Calculated properties

* Nb$_2$WB$_2$ in P4/mbm: r2SCAN meta-GGA volume 12.3 Å³ per atom
* rock-salt MgO(100)/trigonal CaMg$_2$As$_2$(10$\bar{1}$1) stack: r²SCAN+rVV10 work of separation 0.534 J/m², shortest distance across 2.10 Å, interface dipole -0.902 eV
* cubic Li$_2$Se(111)/orthorhombic Ag$_5$SbS$_4$(110) stack: r²SCAN+rVV10 work of separation 0.341 J/m², shortest distance across 2.41 Å, interface dipole -0.618 eV
* TaN-terminated Ta$_2$N($\bar{1}$2$\bar{1}$1)–CuZn(110) interface: r²SCAN+rVV10 work of separation 3.08 J/m², work of adhesion (at most twice the metal's surface energy) 3.08 J/m², contact angle 24.5 degrees, spacing 2.09 Å
* Ti–ZnTe(001) interface: r²SCAN with HSE06 band edges (remark: this method failed a lab check: a barrier's change between two contacts on one III–V crystal; this method failed a lab check: a barrier's change between two nitrides or other such compounds on Si or Ge) electron barrier 1.13 eV, hole barrier 0.828 eV
* cubic NbC(100)/cubic CaO(100) stack: r²SCAN+rVV10 shortest distance across 2.02 Å, interface dipole 2.11 eV
* Ir on Si(111): r²SCAN with HSE06 band edges electron barrier 0.651 eV, hole barrier 0.468 eV; vs experimental value: Ir on Si: Schottky barrier for electrons = 0.77 eV (300 K, n-type, highest reported value), Schottky barrier for holes = 0.25 eV ((001) face, laterally homogeneous, image-force corrected, I/V)
* cubic KMgF$_3$(100)/rhombohedral YOF(01$\bar{1}$2), lattice match 2: r²SCAN+rVV10 with HSE06 band edges valence offset (film less substrate) -1.95 eV, conduction offset (film less substrate) 1.19 eV
* bcc Mo(110)/rhombohedral Al$_2$O$_3$(0001) stack, lattice match 3: r²SCAN+rVV10 (remark: this method failed a lab check: work of separation) work of separation 1.45 J/m²
* rock-salt LiI(110)/β-Ba$_2$TiO$_4$(10$\bar{1}$) stack: r²SCAN+rVV10 work of separation 1.00 J/m², shortest distance across 1.83 Å, interface dipole 1.54 eV
* Fe(110) on MgO(001) (rock salt structure): r²SCAN+rVV10 (remark: this method failed a lab check: a work of adhesion's change between two substrates) work of separation 0.900 J/m², work of adhesion (at most twice the metal's surface energy) 0.896 J/m², contact angle 133 degrees; vs experimental value: Fe on MgO: work of adhesion = 1.11 J/m² (liquid metal, in vacuum, sessile drop contact angle)
* rhombohedral NiS(11$\bar{2}$0)/hexagonal MgTe(11$\bar{2}$0) stack: r²SCAN+rVV10 shortest distance across 2.44 Å
* cubic LaAlO$_3$(110)/trigonal Ag$_2$BaS$_2$(0001) stack: r²SCAN+rVV10 work of separation 0.740 J/m², shortest distance across 2.26 Å, interface dipole -0.0807 eV
* YGa$_3$ in P6$_3$/mmc: r2SCAN meta-GGA bulk modulus 78 GPa
* cubic PrB$_6$(111)/trigonal Pd$_3$P$_2$S$_8$(0001) stack: r²SCAN+rVV10 shortest distance across 2.90 Å, interface dipole -0.914 eV
* hexagonal WSe$_2$(0001)/orthorhombic BaPdS$_2$(110), lattice match 2: r²SCAN+rVV10 with HSE06 band edges valence offset (film less substrate) -0.333 eV, conduction offset (film less substrate) -0.120 eV